Calculated properties

Task: estimate the DFT-r2SCAN result for Ir₄CoGd (P6₃/mmc).
Answer: maximum local moment m_max 7.03 μB, μ_0M 0.00 T, abs(P(E_F)) 0.0 % and E(lowest non-FM order) − E(FM) -68 meV per magnetic atom

Task: estimate the r2SCAN+rVV10 result for Mn₃ZrN (P4/mmm).
Answer: maximum local moment m_max 3.70 μB, μ_0M 0.53 T, abs(P(E_F)) 13 % and E(lowest non-FM order) − E(FM) -149 meV per magnetic atom

Task: estimate the DFT-r2SCAN result for OsMn₂ (Cmcm).
Answer: maximum local moment m_max 3.46 μB, μ_0M 0.00 T, abs(P(E_F)) 0.0 % and E(lowest non-FM order) − E(FM) -264 meV per magnetic atom

Q: What does r2SCAN+rVV10 give for WTlF₆ (R3̄)?
A: The maximum local moment m_max is 0.43 μB, the μ_0M is 0.10 T and the E(lowest non-FM order) − E(FM) is 0.0 meV per magnetic atom.